First-principles data

## monoclinic ordered Al0.75In0.25N in Cm, #8, +1.5% [010] uniaxial strain, lateral dimensions fixed
DFT-r2SCAN results
electron effective mass: 0.25 m_e

## Sc3In2N5 in R-3m, -2.4% uniaxial strain along [0001]
DFT-PBEsol results
electron effective mass: 0.62 m_e